r2SCAN gives monoclinic BeHgRbF6 [C2] a total magnetic moment per atom of 0.00 μB/atom.